Calculated properties

- Ge (space group P43212): DFT-r2SCAN calculated band-gap energy 0.7 eV